Simulation summary

Crystal	Space group	Case	Functional	Remark	Result
Mo4STe7	-	sheet	PW91	-	calculated band-gap energy 0.00 eV
PbSi5C6	P3m1, No. 156	+1.6% biaxial strain in the (10-10) plane	DFT-PBEsol	-	elastic strain energy 7.974 meV per atom; average in-plane stress (tensile positive) 7.048 GPa
InB3Sb4	P-43m	-	r2SCAN+D4	-	min. optical phonon freq. at Γ (imag. as negative) 75.07 1/cm
AlGa3N4	P3m1, No. 156	-	DFT (LDA)	-	lattice parameter a 3.140 Å; cell parameter along the c axis 10.21 Å; crystal density 5.568 g cm⁻³; mean nearest-neighbour distance 1.911 Å; minimum first-shell coordination distance d_min of Ga 1.922 Å; longest center-to-vertex distance in the Ga coordination polyhedron 1.943 Å
Si2GeSn	R3m, No. 160	-	GFN1-xTB (tight binding)	-	cell volume per atom 25.1 A^3/atom
HfAl2MgO6	P-3m1, No. 164	-	DFT-r2SCAN	doubtful	hole effective mass mh* harmonically averaged over directions 2.029 m0
ThSi	P63/mmc	started as NiAs type	DFT-r2SCAN	-	calculated band-gap energy 0.00 eV
Sn (tin)	Imma, No. 74	-	WC	doubtful: it includes the strain energy of another functional's geometry	ΔE relative to Pm-3m -58.04 meV per atom
Al2BN3	P3m1	-	LAK	-	electron band mass 0.37 m0
PdInRbO3	Imm2, No. 44	-	MACE-MPA-0 (machine-learned potential)	-	cell volume per atom 14.9 A^3/atom
W4Se7S	Cm, No. 8	-2% biaxial strain in the (001) plane	GFN1-xTB (tight binding)	doubtful	electron band mass 0.53 m0
Al3InCd2O8	Cm, No. 8	-	SCAN	-	calculated band-gap energy 1.64 eV
Al3Ga3In2N8	Pm, No. 6	+1% biaxial strain in the (100) plane	PBE0@PBE	-	calculated band-gap energy 3.29 eV
LaFe3Pb2	P6/mmm	at 3 GPa	optB88-vdW	-	magnetic moment 1.03 μB per atom
CuPbO2	P4mm, No. 99	-	DFT (LDA)	-	cell volume per atom 14.3 A^3/atom
Fe3Sb	Pm-3m, No. 221	-	SevenNet-l3i5 (machine-learned potential)	-	longitudinal sound speed in the polycrystalline material 4.558 km s⁻¹; transverse wave speed cT in a polycrystalline solid 2.055 km s⁻¹; Debye temperature from elastic constants 288.9 K
Al3Cu2Ru5	P2/m, No. 10	at 15 GPa	PET-OMat-S (machine-learned potential)	-	cell volume per atom 12.5 A^3/atom
CdCl2-type cobalt chloride	R-3m, No. 166	+1.6% uniaxial strain along [11-20]	B3LYP	-	magnetic moment 1.00 μB per atom
SnGe3Se4	Cm, No. 8	-	PET-OMat-S (machine-learned potential)	doubtful: it includes the strain energy of another functional's geometry	formation energy -0.27 eV per atom
GeSiO4	Cmmm, No. 65	+1.5% biaxial strain in the (001) plane, other dimensions held	DFT-PBE	-	mean nearest-neighbour distance 1.845 Å; minimum first-shell coordination distance d_min of O 1.819 Å; longest center-to-vertex distance in the O coordination polyhedron 1.994 Å
CaNb2O6 (calcium metaniobate)	P42/mnm, No. 136	-2.4% biaxial strain in the (001) plane	PW91	-	electron band mass 1.13 m0
VOCl (vanadium(III) oxychloride)	-	free-standing 2D crystal, +2.4% biaxial strain in its plane	DFT (LDA)	-	E_vac − EF 5.51 eV
tetragonal lead titanate	P4mm, No. 99	+1.6% biaxial strain in the (001) plane	DFT-PBEsol	-	elastic strain energy 3.409 meV per atom; average in-plane stress (tensile positive) 2.917 GPa
CuFeI4	Cm	-3% biaxial strain in the (001) plane	DFT (LDA)	doubtful	elastic strain energy 11.77 meV per atom; average in-plane stress (tensile positive) -2.515 GPa
CdGa2O4	Cc	-	DFT (LDA)	-	electron band mass 0.20 m0
HfGeZr2O8	P1, No. 1	+1.5% uniaxial strain along [100], other dimensions held	HSE06@PBE	-	calculated band-gap energy 5.68 eV
LuNi2B2C	I4/mmm	+1.5% biaxial strain in the (001) plane	DFT-PBEsol	-	DOS within ~0.2 eV of EF 0.476 states/eV per atom; elastic strain energy 4.387 meV per atom; average in-plane stress (tensile positive) 4.396 GPa
SnPd	R-3m, No. 166	-	DFT-PBEsol	-	crystal density 10.06 g cm⁻³; mean nearest-neighbour distance 2.790 Å; lattice parameter a 3.207 Å; cell parameter along the c axis 12.52 Å; shortest Pd nearest-neighbor distance 2.790 Å
SbAlP2	P-4m2, No. 115	-	DFT-PBEsol	-	DOS within ~0.2 eV of EF 0.375 states/eV per atom; average electron speed at the Fermi level 5.163 10⁵ m/s
WTiO4	Cmmm	-	DFT (LDA)	-	DOS within ~0.2 eV of EF 0.584 states/eV per atom
Hf4TiWSi2O16	P-4m2	-	PET-OMat-S (machine-learned potential)	-	cell volume per atom 11.9 A^3/atom
NiCo2Al	P21/m, No. 11	on the lattice of IrCo2Ni	DFT-r2SCAN	-	DOS within ~0.2 eV of EF 0.636 states/eV per atom; spin polarization near the Fermi level -44.60 %; largest atomic spin magnetic moment 1.753 μB